DFT results

1. Cu7Au [P-6m2]: RPA@r²SCAN ΔE_mix vs. P63/mmc Cu and P63/mmc Au -20.93 meV atom⁻¹